Calculated properties

monoclinic PbGe₅O₁₂ [P2] by r2SCAN => mean atomic volume 9.9 A^3/atom
rhombohedral KFe₂SbO₆ [R3̄], temperature: 300 by Boltzmann equation in PET-OMat, on a structure that the potential relaxed and DFT didn't (remark: without scattering by spins) => mean lattice thermal conductivity κL at 300 K (BTE, machine learning potential) 3.88 W m⁻¹ K⁻¹, phonon thermal conductivity in the direction of highest conductivity at 300 K from Boltzmann transport calculations with an ML potential 5.36 W m⁻¹ K⁻¹, min. principal κL (300 K, BTE, MLIP) 0.90 W m⁻¹ K⁻¹, highest-to-lowest directional ratio of lattice thermal conductivity κl at 300 K obtained by solving the BTE with a machine learning potential (MLP) 5.95, isotropic average of κl at 300 K in the absence of isotopic disorder (MLFF-based Boltzmann transport calculation) 3.89 W m⁻¹ K⁻¹, aa component of the lattice thermal conductivity tensor at 300 K (phonon Boltzmann equation, ML interatomic potential) 5.36 W m⁻¹ K⁻¹